{"formula": "adsorbed SiH₃CH₃ → adsorbed SiH₂CH₃ + adsorbed H on Co/Si-terminated CoSi(100) bearing 3.2 Me-amd ligands per nm²", "case": "1.56 nm² cell, Me-amd: N,N'-dimethylacetamidinate", "xc": "rev-vdW-DF2", "remark": "not checked against measurements; it may split as it lands; the layer rearranges into a lower form than its reference; the layer has a lower arrangement that the search missed", "reaction energy (each species adsorbed separately) [eV]": -0.13}
{"formula": "wurtzite GaN", "sg": "P63mc", "case": "interstitial Mo, charge +3, spin 3/2, about Cs symmetry, nucleus: Mo with 6 N at 2.04 to 2.45 Å and 5 Ga at 2.44 to 2.69 Å, part of the defect and with the most spin", "xc": "r2SCAN on HSE06 geometries", "net spin on the atom (in its Voronoi cell) [electrons]": 2.058}
{"formula": "single Al adatom at a close-packed step on the Ag(100) surface", "xc": "r2SCAN+rVV10", "remark": "this method missed its lab check on metal adatoms", "adsorption energy at the step's foot, from the free atom (negative if bound) [eV]": -3.589}
{"formula": "one-electron reduction of aqueous [CrF₃(H₂O)₃] to [CrF₃(H₂O)₂]⁻ and H₂O", "xc": "PBE0-D3(BJ)/SMD//B3LYP-D4 with no outer waters and a literature proton hydration energy", "remark": "the same calculation in ωB97M-V/SMD missed its lab check; the method's mean absolute error on like measurements is 0.38 V; a structure keeps a stray imaginary mode", "standard reduction potential vs SHE [V]": -0.82}
{"formula": "AuSn", "sg": "P63/mmc", "case": "NiAs-type structure, in shear on (0001) along [2-1-10], other stresses relaxed", "xc": "r2SCAN", "remark": "past the first instability in r2SCAN", "true shear stress (at 17.5% shear strain) [GPa]": 3.61, "true shear stress (at 21% shear strain) [GPa]": 3.87, "true shear stress (at 22.4% shear strain) [GPa]": 3.90, "true shear stress (at 24.5% shear strain) [GPa]": 3.84, "true shear stress (at 28% shear strain) [GPa]": 3.19}
{"formula": "bare Ru(0001)", "case": "C atom (bonded to H, 2 C and Zr, and to Ru of the surface) of intact adsorbed ZrCp(NMe2)3, coverage 0.99 per nm²", "xc": "PBEsol ΔSCF on r2SCAN+rVV10 geometries", "remark": "its lab check passed, but had no case like this; partly dissociated, with a bond stretched by over 18%", "core-level C 1s binding energy (from the Fermi level, calibrated to one measured line) [eV]": 284.61}
{"formula": "monoclinic HfO₂", "case": "Li–Lu defect pair (Liᵢ–Lu_Hf), charge +1, spin 1/2, about C1 symmetry, nucleus: Lu with 7 O at 2.18 to 2.31 Å and 1 Li at 2.60 Å, part of the defect, 2.31 Å from the atom with the most spin", "xc": "HSE06", "remark": "the isotropic part lacks core polarization", "isotropic ¹⁷⁵Lu hyperfine coupling a [MHz]": -28.3, "axial ¹⁷⁵Lu hyperfine coupling b (A∥ = a + 2b) [MHz]": 0.48}
{"formula": "bare Ga₂O₃(010) in its β phase", "case": "ordered monolayer of the phosphonic acid C12H27O3P (R-PO(OH)2 → RPO3H* + H*, R = dodecyl, H* on a surface anion)", "xc": "r2SCAN+rVV10 on rev-vdW-DF2 geometries", "remark": "this kind of calculation missed its lab check; at one density or more, protons moved, so the layer isn't quite the equation's product; at one density or more, includes a rearrangement of the surface", "packing density with the lowest energy per molecule (out of 1.46, 2.91 and 4.37) [molecules/nm²]": 1.46}
{"formula": "the aqueous oxidation of the Si-Si bond of SiF3-SiH3 (a cluster model of silicon) by ClO⁻", "case": "3 further explicit waters, etchant at 1 mol/L, an alternative to the lowest path found, multistep oxidation", "xc": "LC-ωPBE-D3(BJ)/SMD//B3LYP-D4", "remark": "this method missed its lab check; rough, as a constrained structure stands in for a saddle; only the oxidant's O transfer was searched, and its Cl transfer may be much faster", "Gibbs energy barrier at 25 °C (largest rise from the reactants or any minimum reached first) [kJ/mol]": 65.1}
{"formula": "amorphous In-Ga-Zn oxide (In:Ga:Zn = 1:1:4)", "case": "Ga atom (with a share of the trapped electrons; neighbours O at 1.91, 1.91 and 1.93 Å; nearest metal Zn at 2.56 Å; 1.54 Å from the defect) at an O vacancy (charge 0; the missing O was bonded to 1 Ga and 2 Zn; nearest metals Ga at 1.5 Å, Zn at 1.7 Å, Zn at 2.2 Å, Zn at 3.1 Å and Zn at 3.2 Å)", "xc": "HSE06 on r2SCAN geometries", "remark": "such values missed their lab check; a learned potential made the glass", "quadrupole coupling C_Q of ⁷¹Ga [MHz]": -18.8, "field-gradient asymmetry η": 0.45}
{"formula": "cubic C", "sg": "Fd3̄m, no. 227", "case": "O–O defect pair (O_C–O_C), charge -1, spin 1/2, about Cs symmetry, nucleus: C with 4 C at 1.53 to 1.55 Å, 2.35 Å from the atom with the most spin", "xc": "HSE06", "principal ¹³C hyperfine value (smallest in size) [MHz]": 26.5, "principal ¹³C hyperfine value (middle in size) [MHz]": 27.1, "principal ¹³C hyperfine value (largest in size) [MHz]": 35.3, "core-polarization part of the isotropic ¹³C hyperfine coupling [MHz]": -2.13}
{"formula": "otherwise H-terminated 3C-SiC(001)-(2×1) surface", "case": "reaction SiH3CH3(g) → SiH2CH3* + H* (dissociative adsorption) at the two atoms of one dimer (bare Si and bare Si), 1.52 nm² cell", "xc": "transition-state theory on RPBE//r2SCAN+rVV10", "remark": "r2SCAN+rVV10 missed its lab check on barriers", "log10 of the rate of crossing the barrier in s⁻¹ (from the gas at 1 Torr, per free site, 1100 °C)": 0.6, "log10 of the rate of crossing the barrier in s⁻¹ (from the gas at 1 Torr, per free site, 1350 °C)": 0.9, "log10 of the rate of crossing the barrier in s⁻¹ (from the gas at 1 Torr, per free site, 1600 °C)": 1.1}
{"formula": "interstitial B at the coincidence interface of B20 CoSi(001) with Ru(0001)", "case": "one solute atom per 0.96 nm², matched at 5:15 surface cells, rotated by 11.6°, Ru strained by 2.5% and -1.4%", "xc": "PBEsol", "remark": "the same calculation in r2SCAN missed its lab check; an idealized interface, with no sites tried inside the Ru; the interface was relaxed in a higher electronic state; the conductor would break within itself first", "Rice-Wang change in the work of separation per solute atom (negative if embrittling) (solute on the Ru fracture surface) [eV]": 0.03}
{"formula": "monoclinic ZrO₂", "case": "vanadium replacing Zr, charge -1, spin 1, about C1 symmetry, nucleus: O with 1 V at 2.02 Å and 2 Zr at 2.03 to 2.13 Å, 2.02 Å from the atom with the most spin", "xc": "r2SCAN on HSE06 geometries", "remark": "in a test radical the isotropic part was over 25% off the all-electron value", "isotropic ¹⁷O hyperfine coupling a [MHz]": -0.15, "axial ¹⁷O hyperfine coupling b (A∥ = a + 2b) [MHz]": -1.15}
{"formula": "cubic intermetallic Nb₃Al", "sg": "Pm3̄n, no. 223", "case": "freestanding nanowire (growth direction [111], diameter 0.45 nm), 8 atoms per repeat, as Al2Nb6", "xc": "PBEsol on rescaled r2SCAN geometries", "remark": "partly reconstructed from the ideal cut; functionals differ widely on its moments", "largest atomic magnetic moment [μB]": 0.63, "lowest atomic magnetic moment (negative if opposed to the largest) [μB]": -0.17, "net sum of the atomic magnetic moments (per 8-atom cell) [μB]": 0.65}
{"formula": "O vacancy in the near-interface region of amorphous Al₂O₃ on a single MoS₂ layer", "case": "3.8 Å into the amorphous Al2O3 from interface 2, at a site bonded to 3 Al", "xc": "r2SCAN+rVV10", "remark": "one site in one model; one charge is only metastable; not converged with the cell's size; the same calculation in HSE06 missed its lab check", "transition level above valence band of monolayer MoS2 (+1/0) [eV]": 2.19}